Compound	Symmetry	experiment	Theory	Result
HoMnGe	No. 62	-	r2SCAN	density ρ 8.30 g/cc; energy relative to competing phases -18 meV/atom; electronic density of states at the Fermi level N(EF) 0.82 per eV per atom
orthorhombic inverse perovskite Sr3SiO	-	-	r2SCAN	density ρ 3.97 g/cc; energy relative to competing phases -19 meV/atom; atomization energy per atom 4.07 eV atom⁻¹
Y2Te5	No. 63	-	r2SCAN+D4	density ρ 6.52 g/cc; energy relative to competing phases 17 meV/atom; electronic density of states at the Fermi level N(EF) 0.16 per eV per atom
Cu2In2TeS3	No. 5	-	r2SCAN	density ρ 5.18 g/cc; energy relative to competing phases 29 meV/atom; atomization energy per atom 3.51 eV atom⁻¹
GdBiTe3	No. 160	-	r2SCAN+rVV10	density ρ 7.13 g/cc; energy relative to competing phases 30 meV/atom; atomization energy per atom 3.80 eV atom⁻¹
AgCl2	No. 2	-	r2SCAN+rVV10	density ρ 4.19 g/cc; energy relative to competing phases 14 meV/atom; atomization energy per atom 2.49 eV atom⁻¹
ScAlGe	Cmcm	-	r2SCAN	density ρ 4.48 g/cc; energy relative to competing phases -23 meV/atom; atomization energy per atom 4.47 eV atom⁻¹; electronic density of states at the Fermi level N(EF) 0.31 per eV per atom
Y5Si4	No. 64	Y5Si4 (phase not stated): density 4.51 g/cm³ (X-ray)	r2SCAN	density ρ 4.32 g/cc; energy relative to competing phases 16 meV/atom; atomization energy per atom 5.20 eV atom⁻¹; electronic density of states at the Fermi level N(EF) 0.43 per eV per atom